Calculated properties

An O atom (neighbours Ga at 1.80 Å (which has 3 O), Ga at 1.91 Å (4 O), Zn at 1.96 Å (4 O); 4.36 Å from the defect) at an O vacancy holding one H (charge 0; as H on metal; the missing O was bonded to 2 In and 2 Zn; nearest metals In at 2.0 Å, Zn at 2.2 Å, Zn at 2.2 Å, In at 2.2 Å and Ga at 2.7 Å) in amorphous InGaZnO<sub>4</sub> with a low mass density of 5.24 g cm⁻³ was studied in LAK on r2SCAN geometries (remark: not checked against measurements; a learned potential made the glass; it may ionize in a larger cell; this form is never the stable one in HSE06), where its ¹⁷O Fermi contact term equals -52.6 MHz, its ¹⁷O hyperfine principal value (smallest in magnitude) equals -38.2 MHz, its ¹⁷O hyperfine coupling A<sub>yy</sub> (intermediate-magnitude principal value) equals -38.5 MHz and its largest-magnitude principal value of the ¹⁷O hyperfine tensor equals -81.0 MHz.